First-principles data

| compound | case | theory | remark | work function change upon coating [eV] |
|---|---|---|---|---|
| pristine Cu(111) | ordered monolayer of the phosphonic acid C6H2F5O3P (R-PO(OH)2 → RPO3H* + ½ H2, R = pentafluorophenyl), 3.64 molecules per nm², 2 per cell | r2SCAN+rVV10 on rev-vdW-DF2 geometries | this kind of calculation missed its lab check; such changes were mostly too negative | 0.00 |